We ran DD-PBE0 on HSE06 geometries on Mg replacing Al (MgAl) in aluminum nitride (AlN) (charge 0, spin 1/2, about C3v symmetry, nucleus: Al with 4 N at 1.89 to 1.90 Å, 4.24 Å from the atom with the most spin, mean of 6 alike) and found that its quadrupole coupling eQVzz/h of ²⁷Al is 1.39 MHz and its net spin on the atom (in its Voronoi cell) is 0.001 electrons.
When C replacing Al complexed with N replacing O (CAl–NO) in alpha-alumina (charge -1, spin 1/2, about C1 symmetry, nucleus: Al with 6 O at 1.75 to 2.13 Å, 3.12 Å from the atom with the most spin) is calculated with r²SCAN on HSE06 geometries (remark: this charge is never the stable one; the sign means little, as η is near 1), the quadrupole coupling eQVzz/h of ²⁷Al is -7.77 MHz.